Simulation summary

FeMn$_{4}$Ni$_{4}$Pt, thin (110)-oriented layer, about 9 Å thick (on the ordered crystal's own axes), with Pd for the outermost Mn by HISS → density of states within about 0.2 eV of the Fermi level 0.180 states/eV per atom, largest spin moment on one atom 4.262 μB
Hf4Zr3N8 (space group C2/m), Mo substituting for Zr (site 2 of 2), 1 in 6 by r2SCAN+D3(BJ) → density of states within about 0.4 eV of the Fermi level 0.259 states/eV per atom
orthorhombic C$_{2}$TiV$_{2}$ (space group Immm), N substituting for C, 25% N by DFT (LDA) → density of states within about 0.4 eV of the Fermi level 0.426 states/eV per atom
monoclinic AlIn$_{7}$P$_{2}$Sb$_{6}$ (space group Pm), Se substituting for P (next to 4 In), 1 in 4 by DFT-HSE06 → theoretical gap between filled and empty levels 0.000 eV
monoclinic sodium strontium orthoborate (NaSrBO$_{3}$) (space group P2$_{1}$/c), Cd substituting for Na, 1 in 8 by DFT-HSE06 → theoretical widest gap near the Fermi level 2.812 eV, theoretical gap between filled and empty levels 1.262 eV, net spin moment of the cell 1 μB, largest spin moment on one atom 0.201 μB
tetragonal LaNi$_{2}$Si$_{2}$ (space group P4/nmm), neutral La vacancy, 30-atom cell, from the pure elements by DFT-r2SCAN → formation energy 4.70 eV
K3InBr4 (space group I4/mmm) by r2SCAN+D3(BJ)-ATM → hole mass (harmonic mean over directions) 0.408 m_e
monoclinic ordered Ta$_{3.5}$Nb$_{0.5}$N$_{3}$ (space group C2/m) by DFT-PBEsol → density of states within about 0.4 eV of the Fermi level 0.341 states/eV per atom, shear modulus (Hill average) 166.3 GPa, Young's modulus (Hill average) 427.1 GPa, highest zone-centre vibration of the computed cell 646.6 cm⁻¹, energy of mixing from Nb4N3 and Ta4N3 in the I4/mmm structure 0.567 meV/atom, Poisson's ratio (Hill average) 0.284
γ-TiAl (space group P4/mmm), neutral Al vacancy, 32-atom cell, Al-rich by PET-MAD-S 1.6 (machine-learned potential) → formation energy 3.03 eV
monoclinic AgCoY$_{4}$ (space group C2/c) by MACE-MPA-0 (machine-learned potential) → volume 25.9 Å³ per atom
PtSe$_{4}$V, W substituting for vanadium in a sheet, 1 in 6 by DFT-PBEsol → substitution energy 1.35 eV
monoclinic BiCo$_{2}$In$_{2}$Sn (space group Cm) by PBEsol+DMFT → largest lasting moment of a d shell in the paramagnet 0.241 μB, largest instantaneous moment of a d shell 1.367 μB, mass enhancement of the quasiparticles 1.379
Ni3Bi2Te2 (space group C2/m) by PET-OMat-S (machine-learned potential) → bulk modulus 74 GPa
monoclinic ordered Cd$_{0.4}$Zn$_{0.6}$S (space group C2), In substituting for Zn (site 2 of 2), 1 in 9 by DFT-PBEsol → substitution energy 1.56 eV
NiSi2, (311) film, about 15 Å thick, with Ge for the outermost Si by DFT-HSE06 → work function 4.76 eV
trigonal MgPtSc (space group P31m), Pd substituting for Pt (next to 6 Mg and 3 Sc), 1 in 18 by HISS → density of states within about 0.4 eV of the Fermi level 0.529 states/eV per atom
Sr2PdGe2 (space group C2/m), (010) surface, 6.6 Å film by DFT (LDA) → density of states within about 0.2 eV of the Fermi level 0.569 states/eV per atom
monoclinic disilver carbonate by r2SCAN+D3(BJ)+SOC → theoretical widest gap near the Fermi level 0.826 eV, theoretical gap between filled and empty levels 0.826 eV; vs experiment: band gap = 2.5 eV (monoclinic)
LiRuO3 (space group R-3c), Ca substituting for Li, 1 in 8 by DFT-r2SCAN → lattice constant a 5.129 Å, lattice constant c 13.00 Å, change in volume per atom 2.724 %
W2Ti3V3Si8 (space group Pmm2), Mn substituting for W (next to 6 Si, 2 Ti and 4 W), 1 in 4 by PET-OMat-S (machine-learned potential) → substitution energy -0.45 eV
Zr2TiN (space group Immm), (010) surface, 6.1 Å film by DFT-PBEsol → work function 3.33 eV
hexagonal Co$_{7}$Ge$_{2}$Si$_{2}$ (space group P$\bar{6}$m2), neutral Ge self-interstitial, 33-atom cell, from the pure elements by PET-OMat-S (machine-learned potential) → formation energy -0.67 eV
tetragonal CoNiPt$_{4}$ (110) (space group P4/mmm), 5.7 Å film by DFT-PBEsol → surface energy 2.48 J/m²
tetragonal CCrGeMn$_{2}$ (100) (space group I4/mcm), 5.2 Å film by DFT-r2SCAN → theoretical band gap 0.00 eV
PtNi5Al6 (space group Cmmm) by DFT-r2SCAN → lattice constant a 4.098 Å, lattice constant b 12.31 Å, lattice constant c 5.814 Å, density 7.366 g/cm³, mean distance to the nearest neighbour 2.476 Å, shortest distance between two atoms 2.455 Å
Fe13Sn2Ge (space group P4/mmm) by DFT-r2SCAN → magnetic moment 2.11 μB per atom
trigonal CGa$_{6}$Ta$_{10}$ (space group P$\bar{3}$1m) by DFT-HSE06 → density of states within about 0.4 eV of the Fermi level 0.372 states/eV per atom
MnSi2, (001) film, about 15 Å thick by PBEsol+SOC → theoretical band gap 0.00 eV
Cd3Zn3S4Te2 (space group P3m1), Sb substituting for Te (site 2 of 2), 1 in 8 by DFT-r2SCAN (remark: doubtful: the moment doesn't fit the electron count, so bands are partly filled on this k-mesh) → net spin moment of the cell 0.556 μB, largest spin moment on one atom 0.141 μB
tetragonal Au$_{5}$Cu$_{4}$Mg (110) (space group P4/mmm), 9.0 Å film by DFT-HSE06 (remark: doubtful) → work function 4.67 eV
Ba$_{2}$Zn, thin (110)-oriented layer, about 12 Å thick by HSE12 → theoretical band gap 0.00 eV
KAg3ZrSe2S2 (space group Cmm2) by DFT-r2SCAN → mean distance from S to its 5 nearest neighbours 2.643 Å